Calculated properties

## alpha-quartz SiO2 (P3221), complex of C replacing O and N replacing O (CO–NO), charge +1, atom: C with 1 N at 1.33 Å and 2 Si at 1.94 to 1.96 Å, part of the defect
HSE06 ΔSCF on r2SCAN geometries results
remark: such values missed their lab check
core-level C 1s binding-energy shift (relative to C on Si's site at charge 0): -4.45 eV